{"compound": "LiTiPdTl", "space_group": "F-43m", "method": "AM05", "energy of formation [eV per atom]": -0.31}
{"compound": "Hf₂C", "space_group": "P-3m1, #164", "method": "DFT (PBEsol)", "energy of formation [eV per atom]": -0.68}
{"compound": "Y2Ga2AlN5", "space_group": "R3m", "method": "DFT (r2SCAN)", "energy of formation [eV per atom]": -1.02}
{"compound": "P₄Te₃", "space_group": "R-3m, #166", "method": "hybrid DFT (HSE06)", "remark": "doubtful: it relaxed to a cell whose proportions differ from the given one's by over 8%", "energy of formation [eV per atom]": 0.31}
{"compound": "ordered W₀.₅Mo₀.₅S₂", "space_group": "Amm2, #38", "method": "HSE06+D3(BJ)", "energy of formation [eV per atom]": -1.04}
{"compound": "BeHg₂Zn₂Te₅", "space_group": "R3m, #160", "method": "DFT (r2SCAN)", "energy of formation [eV per atom]": -0.34}
{"compound": "In₂Ga₂S₃Te", "space_group": "Cm, #8", "method": "HSE06+D3(BJ)", "energy of formation [eV per atom]": -0.64}
{"compound": "LaAuZn₂Al", "space_group": "Imm2, #44", "method": "PET-OMat-S (machine-learned potential)", "energy of formation [eV per atom]": -0.54}
{"compound": "In₂MnSnS₄", "space_group": "I-42m, #121", "method": "N12", "energy of formation [eV per atom]": -0.23}
{"compound": "AgBiSBr₂", "space_group": "Cmcm, #63", "method": "DFT-LDA", "energy of formation [eV per atom]": -0.68}
{"compound": "LaCuSi₂", "space_group": "R-3m, #166", "method": "vdW-DF3-opt1", "remark": "doubtful: it includes the strain energy of another functional's geometry", "energy of formation [eV per atom]": -0.49}
{"compound": "HfNbAsP", "space_group": "P6₃mc, #186", "method": "DFT-LDA", "remark": "doubtful: it includes the strain energy of another functional's geometry", "energy of formation [eV per atom]": -1.03}
{"compound": "In₅AlP₄Sb₂", "space_group": "P3m1, #156", "method": "PET-OMat-S (machine-learned potential)", "energy of formation [eV per atom]": -0.17}
{"compound": "SnPb₅C₂", "space_group": "I-4, #82", "method": "DFT (r2SCAN)", "energy of formation [eV per atom]": 0.88}
{"compound": "Cs₃Au₂Br", "space_group": "P4/mmm, #123", "method": "DFT (r2SCAN)", "energy of formation [eV per atom]": -0.95}
{"compound": "RbPbIrH₆", "space_group": "P3m1, #156", "method": "optB88-vdW", "energy of formation [eV per atom]": -0.26}